Simulation summary

PbSiCS [R3m], sheet, 2 layers by PBEsol+D3 -> directional harmonic mean hole mass ⟨1/m_h*⟩⁻¹ 0.424 mₑ
MoRu2IrO8 [Pm] by r²SCAN -> formation enthalpy -1.4 eV/atom
CsAuBr₃ perovskite [I4/mmm, #139], neutral Au vacancy defect (4-fold site), 30 atoms/cell by LDA (remark: doubtful) -> calculated largest spacing between adjacent energy levels near the Fermi level 0.591 eV, calculated energy gap between occupied and unoccupied states 0.000 eV; vs experimental value: undoped CsAuBr3 (distorted perovskite, I4/mmm): optical gap = 1.6 eV (optical reflectivity)
ordered PdGe₀.₅Si₀.₅ [P2₁, #4] by PBEsol (remark: without LO-TO splitting) -> highest-frequency Γ mode without LO–TO splitting 330 cm⁻¹
rhombohedral Sb2Se3 [R-3m], neutral Sb vacancy, 35-atom cell, Se-rich by PBEsol+D3(BJ) (remark: doubtful: it includes the strain energy of another functional's geometry) -> formation energy E_f 1.6 eV
TiMoC [I4̄m2, #119], (100) facet, 8.5 Å thick by PBEsol -> surface energy per unit area 2.4 J/m^2
BaSn₃ [P6₃/mmc, #194] by LDA -> formation enthalpy -0.6 eV/atom; vs experimental value: formation enthalpy = -46.5 kcal/mol (298 K)
GeSi₆C₆Sn [Cm, #8], neutral Si vacancy defect (site 3 of 6), 42 atoms/cell by GFN1-xTB (tight binding) -> DOS near E_F (about ±0.4 eV) 0.212 states/eV per atom